First-principles data

Q: What does MN15-L give for FeH$_{6}$LiNa$_{2}$ in P$\bar{3}$m1?
A: The net magnetic moment is 0.1 μB/atom.

Q: What does B1WC give for Ba$_{3}$Bi$_{4}$Cu$_{2}$Mg$_{2}$ in P$\bar{3}$m1 (under biaxial strain of -1% in the (0001) plane)?
A: The computed band gap is 0.7 eV.

Task: estimate the MACE-MPA-0 (machine-learned potential) result for AsSc$_{5}$Se$_{4}$ in Immm.
Answer: lowest optical phonon at the zone centre (negative if imaginary) 53.26 cm⁻¹

Q: What does PET-OMat-S (machine-learned potential) give for CrMn$_{2}$Pd in Fm$\bar{3}$m (remark: doubtful: the cell is unstable against strain in DFT)?
A: The bulk modulus is 130 GPa.

Task: estimate the PBEsol result for L12 YPd3 in Pm-3m.
Answer: density of states within about 0.4 eV of the Fermi level 0.616 states/eV per atom

Task: estimate the HSE06 result for Cs2PbHgCl6 in Fm-3m (-3.6% uniaxial strain along [111]).
Answer: computed smallest direct gap 3.165 eV, hole mass (harmonic mean over directions) 0.469 m_e, energy relative to the unstrained cell 3.222 meV/atom and uniaxial stress, positive in tension -0.788 GPa

Q: What does PBEsol give for CuLa$_{3}$S$_{7}$Zr in P6$_{3}$ (under biaxial strain of -2.4% in the (10$\bar{1}$0) plane)?
A: The hole mass (harmonic mean over directions) is 1.111 m_e, the energy relative to the unstrained cell is 6.737 meV/atom and the mean in-plane stress, positive in tension is -2.041 GPa.

Task: estimate the PET-OMat-S (machine-learned potential) result for Al$_{4}$NP$_{2}$Sb in P3m1.
Answer: shear modulus (Hill average) 24.53 GPa, Young's modulus (Hill average) 66.60 GPa, elastic constant C11 97.41 GPa, elastic constant C12 69.31 GPa, elastic constant C13 53.28 GPa and elastic constant C33 164.4 GPa

Task: estimate the r2SCAN result for RbLiZnTe2 in I-4m2.
Answer: mean electron effective mass 0.20 m_e

Task: estimate the B3PW91 result for Ni$_{2}$Se$_{3}$ in Cmcm.
Answer: onset of strong absorption (10 per μm) 1.971 eV, reflectance at 589 nm 44.24 %, refractive index at 589 nm 4.715, extinction coefficient at 589 nm 1.079, refractive index at 193 nm 1.924 and extinction coefficient at 193 nm 1.654

Task: estimate the optB88-vdW result for AsSiTe$_{2}$Ti$_{2}$ in P$\bar{4}$m2.
Answer: density of states within about 0.2 eV of the Fermi level 0.375 states/eV per atom

Q: What does rMS-RPBEl give for CaAu5Si2 in Immm (+1% uniaxial strain along [010], other dimensions held)?
A: The computed band gap is 0.0 eV.

Q: What does HSE06 give for a two-dimensional crystal of As$_{5}$P?
A: The computed smallest direct gap is 0.837 eV.

Q: What does r2SCAN give for AuGeRhS$_{4}$ in Imma (under biaxial strain of -2.25% in the (100) plane)?
A: The mean in-plane stress, positive in tension is -4.265 GPa.

Q: What does HSE06 give for HfNi$_{3}$PdSb$_{4}$Zr$_{2}$ in Pm?
A: The density of states within about 0.4 eV of the Fermi level is 0.305 states/eV per atom.

Task: estimate the PBEsol result for Fe$_{13}$Ge$_{3}$ in Pm$\bar{3}$m (-1.5% [111] uniaxial strain).
Answer: density of states within about 0.4 eV of the Fermi level 0.980 states/eV per atom, spin polarisation near the Fermi level 1.97 %, largest spin moment on one atom 2.463 μB and uniaxial stress, positive in tension -5.642 GPa

Q: What does PBEsol give for CdPb$_{4}$Se$_{2}$Te$_{3}$ in R3m?
A: The formation energy is -0.2 eV/atom.

Q: What does LDA give for Ni$_{7}$Pt$_{2}$ in P$\bar{3}$1m?
A: The net magnetic moment is 0.5 μB/atom.

Task: estimate the LDA result for Ge$_{2}$Mn$_{3}$Pb in P6/mmm.
Answer: lowest optical phonon at the zone centre (negative if imaginary) 80.26 cm⁻¹

Q: What does r2SCAN give for BeHgSiSe4 in I-4 (on the lattice of BeHgGeSe4)?
A: The bulk modulus is 41 GPa.

Q: What does rev-vdW-DF2 give for As$_{2}$CrSe$_{6}$ in R3 (under biaxial strain of +1.6% in the (0001) plane)?
A: The computed band gap is 0.0 eV.

Task: estimate the PBEsol result for AuCu$_{2}$GaLu$_{4}$ in R$\bar{3}$m.
Answer: lowest optical phonon at the zone centre (negative if imaginary) 57.12 cm⁻¹

Q: What does r2SCAN give for MoNbNiPt in Pmmm?
A: The density of states within about 0.2 eV of the Fermi level is 0.742 states/eV per atom and the mean Fermi velocity is 3.931 10⁵ m/s.

Task: estimate the LDA result for ordered Ga$_{0.625}$Al$_{0.375}$Se$_{0.625}$S$_{0.375}$ in P3m1 (under 4.5 GPa pressure).
Answer: mean electron effective mass 0.44 m_e

Q: What does DD-RSH-CAM+SOC give for O$_{6}$ThTiZr in Cm (+0.8% [100] uniaxial strain)?
A: The computed band gap is 6.4 eV.

Task: estimate the HSE06+D3(BJ) result for Ga2S2Te in R-3m (-2% biaxial strain in the (0001) plane).
Answer: density of states within about 0.2 eV of the Fermi level 0.175 states/eV per atom

Q: What does PBEsol give for CrMo$_{5}$ in C2/m (-1% [010] uniaxial strain)?
A: The volume is 15 Å³/atom.

Q: What does r2SCAN+D3(BJ)-ATM give for C$_{4}$H$_{10}$N$_{2}$O$_{4}$ in Pccn (remark: doubtful)?
A: The hole mass (harmonic mean over directions) is 6.717 m_e.

Task: estimate the PET-OMat-S (machine-learned potential) result for AuNiS$_{2}$ in P2/c (remark: without LO-TO splitting).
Answer: highest zone-center phonon frequency 365 cm-1

Task: estimate the HSE06 result for Fe$_{8}$MnPt$_{3}$ in Pmmm (remark: not the ground state; doubtful: it relaxed to a cell whose proportions differ from the given one's by over 8%).
Answer: density of states within about 0.4 eV of the Fermi level 0.300 states/eV per atom, spin polarisation near the Fermi level -32.05 % and largest spin moment on one atom 4.080 μB

Q: What does r2SCAN-L give for B$_{2}$Fe$_{5}$Si in I4/mcm (+2.4% [100] uniaxial strain)?
A: The density of states within about 0.4 eV of the Fermi level is 0.719 states/eV per atom, the spin polarisation near the Fermi level is -40.93 % and the largest spin moment on one atom is 2.357 μB.

Q: What does DD-RSH-CAM give for POI3 in Pmn21 (+1.5% uniaxial strain along [001]) (remark: doubtful: the differences between the cells may be largely numerical noise or rounding)?
A: The computed smallest direct gap is 4.525 eV.